Simulation summary

hexagonal ZrSnS2 (space group No. 194)
functional: DFT (r2SCAN)
magnetic moment at the Zr site: 0.30 μ_B